First-principles data

a-InGaZnO<sub>4</sub> (low density, 4.75 g/cc), O atom (bonded to 3 In; 3.38 Å from the defect) at interstitial H (charge +1; as a hydroxyl; nearest metals In at 2.7 Å, In at 2.8 Å, Zn at 2.9 Å, In at 3.2 Å and In at 3.6 Å); LAK on r²SCAN geometries (remark: such values missed their lab check; a learned potential made the glass; includes a lasting rearrangement of the glass; the sign means little, as η is near 1); quadrupole coupling C_Q of ¹⁷O: -3.66 MHz